{"compound": "As₂B₂GaN", "space_group": "P3m1, #156", "method": "hybrid DFT (HSE06)", "calculated direct band gap [eV]": 0.860}
{"compound": "TeZn", "space_group": "P6₄22, #181", "system": "under uniaxial strain of -2.4% in the [1-100] direction", "method": "HSEsol", "calculated direct band gap [eV]": 1.406, "observed": "unstrained TeZn (F-43m): band gap = 2.26 eV (bulk)"}
{"compound": "Pb6S3SeTe2", "space_group": "C2/m", "method": "mBEEF", "calculated direct band gap [eV]": 0.864}
{"compound": "CdH₆Sr₂", "space_group": "Fm-3m, #225", "method": "evGW0@r2SCAN", "calculated direct band gap [eV]": 2.868}